DFT results

Pd2Ni3Fe3 (space group Cmmm)
functional: optPBE-vdW
remark: doubtful: it includes the strain energy of another functional's geometry
Fe3Pd5–Fe3Ni5 mixing energy (Cmmm endmembers as reference): 28.69 meV/atom